tetragonal Al7PSb6 (I-4m2) by GGA-PBEsol (remark: without LO-TO splitting) -> highest phonon wavenumber at q = 0 (without LO–TO splitting) 371 cm-1